DFT results

Formula  System  Method  Remark  Log10 of the uptake rate on TiN(100) over that on SiO2 (250 °C)  Log10 of the uptake rate on TiN(100) over that on SiO2 (400 °C)  Log10 of the uptake rate on TiN(100) over that on SiO2 (550 °C)
bare TiN(100) versus amorphous SiO2 with 4.1 OH per nm²  initial uptake of WF6 after the inhibitor acetylacetone (enol) (100 Pa; a layer with a one-molecule gap in each cell wherever it stays), precursor at 10 Pa  transition-state theory on optB88-vdW//r²SCAN+rVV10 (no better than guessing on published processes)  r2SCAN+rVV10 missed its lab check on sticking probabilities; first steps on ideal surfaces, not a film's selectivity; one patch of a glass that a learned potential made; the slab has a lower form; this approach missed its lab check on selectivity; uptake on TiN(100) is rough  6.3  6.0  5.7